Simulation summary

gaseous Mo(OHCH2O)(OH)I2; ωB97X-D3(BJ); electric dipole magnitude 4.19 D
Sc–Cu pair (neutral atoms, isolated), lowest-lying state found, taken as positive with the positive pole at Cu; scalar-relativistic r²SCAN; μ at 0.2 Å separation 1.26 D; μ at 0.25 Å separation 1.39 D; μ at 0.3 Å separation -1.54 D; μ at 0.35 Å separation -0.73 D; μ at 0.4 Å separation -2.87 D; μ at 0.45 Å separation -5.14 D